Calculated properties

| Compound | Case | Method | IAO charge on Sr [e] | IAO charge of oxalate [e] | Average H2O ligand charge (IAO) [e] | IAO partial charge of the OH ligand [e] | IAO partial charge of the most positively charged hydrogen atom [e] |
|---|---|---|---|---|---|---|---|
| [Sr(C2O4)(OH)(H2O)5]⁻ anion in water | distorted dodecahedral, singlet, ligand bound by 2 carboxyl O; ligand, in any protonation state: oxalate | ωB97M-V/SMD//B3LYP-D4 with no outer waters | 1.78 | -1.90 | -0.01 | -0.81 | 0.422 |